Task: estimate the r2SCAN meta-GGA result for PdMgLaSi2 (P4/nmm).
Answer: formation energy -0.75 eV/atom

Q: What does r2SCAN+rVV10 give for SbSe2 (C2/m)?
A: The formation energy is -0.24 eV/atom.

Q: What does r2SCAN meta-GGA give for Pd2CaSr4Sb (I4/mcm) (non-spin-polarized)?
A: The formation energy is -0.72 eV/atom.

Task: estimate the HSE06 hybrid DFT result for Cu31Ba16TlO32 (C2/m).
Answer: formation energy -1.41 eV/atom